{"formula": "Hf3PdCoAgAl3", "sg": "P-6", "xc": "LDA", "density of states within about 0.2 eV of the Fermi level [states/eV per atom]": 0.448}
{"formula": "BeCd2Se2Te", "sg": "P3m1", "case": "on the lattice of BeZn2Se2Te", "xc": "PBEsol", "electron effective mass [electron masses]": 0.13}
{"formula": "ordered CdS0.75Se0.25", "sg": "Pmc2_1", "xc": "MS1", "remark": "doubtful: it includes the strain energy of another functional's geometry", "formation energy [eV per atom]": -0.63}
{"formula": "Sc2RuAu", "sg": "Pm-3m", "xc": "PBEsol", "density of states within about 0.4 eV of the Fermi level [states/eV per atom]": 0.528}